Simulation summary

## amorphous In-Ga oxide (In:Ga = 1:1), In atom (bonded to 6 O; 3.43 Å from the defect) at interstitial H (charge -1; as a hydroxyl; nearest metals Ga at 2.4 Å, Ga at 2.6 Å, Ga at 2.6 Å, In at 2.7 Å and In at 3.4 Å)
LAK on r2SCAN geometries results
remark: such values missed their lab check, which had only other elements; a learned potential made the glass; metals trap two of the electrons, and in HSE06 such forms are almost never as stable as charge +1
¹¹⁵In NQCC (C_Q): 126 MHz

## incoming I atom adsorbed on Ru(0001) with 4.9 I per nm² already on the surface, 1.02 nm² cell
optB88-vdW//rev-vdW-DF2 results
remark: the same calculation in rev-vdW-DF2 missed its lab check on clean surfaces
adsorption energy E_ads (negative = bound): -2.63 eV
coverage-induced change in adsorption energy from the clean surface (positive if weaker): 0.98 eV

## RuAl(110) with 1.0 F per nm² on its terrace, etch step *Ru + *F → RuF(g) (the Ru is an adatom, and takes F from the terrace), 1.00 nm² cell
transition-state theory on rev-vdW-DF2//r2SCAN+rVV10 results
remark: not checked against measurements; its electronic state is in doubt; r2SCAN+rVV10's magnetism here may be an artefact; the products lie above the transition state
base-10 logarithm of the rate constant over the barrier, in s⁻¹, at 25 °C: 9.8
base-10 logarithm of the rate constant over the barrier, in s⁻¹, at 250 °C: 11.0
base-10 logarithm of the rate constant over the barrier, in s⁻¹, at 600 °C: 11.6

## (V_N + Cl) near the interface of GaN(0001) with overlying Al2SiO5, 1.5 Å into the GaN from interface 1, the Ga face, (0001), of GaN against Al2SiO5
HSE06 hybrid DFT results
remark: one site in one model; not checked against measurements
binding energy relative to an isolated Cl atom with the Fermi level at the conduction band minimum of GaN (positive = bound): 0.60 eV

## short-circuited NiSi2/o-ZrO2/NiSi2 heterostructure (polar Pca2_1 phase, Ni-terminated electrodes, all layers (001)-oriented), 8 cation planes thick, fluorite-type NiSi2 strained to fit the film, abrupt single-domain model, polarization counted from cubic fluorite
RPBE on r2SCAN+rVV10 geometries results
remark: not checked against measurements; the electrode is strained by up to 5.8%
out-of-plane electric field E_film (negative if opposed to the polarization P): 3.3 MV/cm

## 4H-SiC [P63mc], B on C's site next to vanadium (V, which isn't a vacancy) on Si's site, 4H polytype, charge -1, spin 1/2, on the quasi-cubic site of C and the quasi-cubic site of Si, about Cs symmetry, nucleus: Si with 4 C at 1.85 to 1.89 Å, 3.1 Å from the atom with the most spin, mean of 2 alike
HSE06 hybrid DFT results
remark: a mean over unlike nuclei or directions; sensitive to the k-mesh
net unpaired spin inside the atomic Voronoi polyhedron: 0.008 electrons
local s-channel spin population (PAW-sphere projection): 0.003 electrons
net p-electron spin within the atom's projector augmented-wave sphere: 0.004 electrons

## clean NiO(100) with adsorbed OH, coverage 0.73 per nm², intact
r2SCAN+rVV10 results
remark: the gap nearly closes, so it's sensitive to the cell and method; no Hubbard U
shortest adsorbate–surface O–Ni distance: 1.82 Å
largest-magnitude change in O-H bond length on adsorption (signed): -0.007 Å

## a-InGaZnO (In:Ga:Zn = 4:1:1), O atom (bonded to 1 In and 3 Zn; 3.06 Å from the defect) at interstitial H (charge -1; as H on metal; nearest metals Zn at 1.7 Å, In at 1.9 Å, In at 3.1 Å, Zn at 3.2 Å and In at 3.2 Å)
r2SCAN meta-GGA results
remark: such values missed their lab check; a learned potential made the glass; usually not the lowest form at this charge
electric quadrupole coupling constant C_Q of the O-17 nucleus: -1.39 MHz
η (EFG): 0.69

## single H trapped at an O vacancy in amorphous In–Sb–O with an In:Sb cation ratio of 5:1, Fermi level at the conduction band minimum, against ½O2 and ½H2
HSE06 (relaxed in HSE06) results
remark: a learned potential made the glass; not checked against measurements; some of its traps are shallow in r2SCAN, and may ionise in a larger cell
root-mean-square deviation of the formation energy from its site average, charge -1: 0.24 eV

## bare Cu(111) slab, surface Cu atom (bonded to 9 Cu, and to Cl of the adsorbate; level with the adsorbate-free surface's top heavy atom; one of 9 alike) beside reacted BiCl3 (split into Bi (on Cu) and 3 × Cl (on Cu)), coverage 1.14 per nm²
RPBE ΔSCF on r2SCAN+rVV10 geometries results
remark: its lab check passed, but had no case like this; other products may be lower
Cu 2p3/2 binding energy (referenced to the Fermi level, calibrated to one measured line): 932.64 eV
EB(Cu 2p3/2) − EB(substrate Cu 2p3/2): -0.17 eV

## In-Ga-O in the amorphous phase (In:Ga at. ratio 1:5), O atom (bonded to 1 In and 2 Ga; 3.08 Å from the defect) at an O vacancy (charge +2; the missing O was bonded to 4 Ga; nearest metals Ga at 2.1 Å, Ga at 2.3 Å, Ga at 2.4 Å, Ga at 2.7 Å and Ga at 3.1 Å)
r2SCAN meta-GGA results
remark: not checked against measurements; a learned potential made the glass; includes a lasting rearrangement of the glass; without the cell's charged background, about 0.2 eV higher per unit of positive charge; with the core hole its sign may differ
initial-state chemical shift of the O 1s binding energy from its mean in the defect-free film: -0.39 eV
initial-state O 1s core-level shift (CLS) from the same atom's binding energy in the pristine structure: -0.04 eV

## SiBr2I2* dissociation to SiBr2I* and I* on C54-phase TiSi2(131) with mixed Si/Ti termination (indexed with a < b < c)
optB88-vdW//rev-vdW-DF2 results
remark: the same calculation in rev-vdW-DF2 missed its lab check; it probably has a faster way to split; a reactant or product has no intact minimum; further bonds break past the saddle
apparent activation barrier, referenced to the gas-phase reactant: -2.80 eV